GaYN2 [P3m1, trigonal], (11-20)-oriented surface, 5.3 Å thick film; r²SCAN; IP: 3.84 eV
AlV2TaNb2 [C2/m, monoclinic]; PET-MAD-S 1.6 (machine-learned potential); V/N: 16.5 Å³/atom
Sc4BBr3Cl2 [P-1, triclinic], Se at the Br position (site 1 of 2), site fraction 1/9; HSE06 (remark: doubtful: it includes the strain energy of another functional's geometry); substitution energy E_sub: -0.11 eV
CuP2BiSe6 [R-3, rhombohedral], 2D sheet, layer count 1; HSE06+D3; average nearest-neighbour interatomic distance: 2.278 Å; vertical height h between the lowest and highest atoms: 3.580 Å; cell length a: 6.571 Å
MnInScSe3 [Cmcm, orthorhombic], Hg at the In position, site fraction 1/6; HSE06 (remark: not the ground state; doubtful: it includes the strain energy of another functional's geometry); substitution energy E_sub: 0.54 eV
TaZr3C2N2 [R-3m, rhombohedral], neutral N antisite on the C site, vs. pure elements, 32 atoms/cell; GGA-PBEsol; formation energy E_f: -1.45 eV
Si4Ge3Sn [Cmm2], B substituting for Si (next to 1 Ge, 2 Si and 1 Sn), 1 in 16; HSE06; calculated widest band gap in the vicinity of the Fermi level: 0.479 eV; calculated HOMO-LUMO gap: 0.000 eV
ZnCd5S3Te3 [Cm, monoclinic]; PBE0; calculated widest band gap in the vicinity of the Fermi level: 2.128 eV; calculated HOMO-LUMO gap: 2.128 eV
Pt2Nb3Ti4 [P-3m1, trigonal], neutral H interstitial defect, vs. pure elements, 36 atoms/cell; SevenNet-0 (machine-learned potential); formation energy E_f: -0.11 eV
Hf3Y3La [Amm2, orthorhombic]; r²SCAN; DOS within ~0.4 eV of EF: 1.344 states/eV per atom; mixing enthalpy with respect to I4/mmm Y4Hf3 and I4/mmm La4Hf3: 5.998 meV/atom
Cd3Mg3SSe5 [Cm, monoclinic]; r²SCAN; average electron effective mass: 0.19 m_e
Rh4IrNb5 [P4/mmm, tetragonal], (110)-oriented surface, 6.0 Å thick film; r2SCAN+D3(BJ)-ATM; electron work function: 4.41 eV